Simulation summary

tetragonal K2NbO3F (I4mm, no. 107); r2SCAN, of the electrons alone, at long wavelengths; birefringence Δn 0.310; refractive index 1.863
triclinic Tl4ZrS4 (P-1, no. 2); r2SCAN, of the electrons alone, at long wavelengths; birefringence Δn 0.053; refractive index 3.027
monoclinic K2P2O5F2 (C2/c, no. 15); r2SCAN, of the electrons alone, at long wavelengths; birefringence Δn 0.034; refractive index 1.467
cubic BaBrCl (F-43m, no. 216); r2SCAN, of the electrons alone, at long wavelengths; birefringence Δn 0.000; refractive index 1.719